Computed values

Al4FeHgSe8 (F-43m), at the lattice parameters of HgFeAl4S8 by GGA-PBEsol -> net magnetization 0.3 μB/atom
MnTe (Cmcm), +2.4% uniaxial strain along [010] by r²SCAN -> net magnetization 0.0 μB/atom
Cr3SbO7 (R3m) by PBE+U -> net magnetization 0.8 μB/atom
Co3Fe (Pmm2) by GGA-PBEsol -> net magnetization 1.8 μB/atom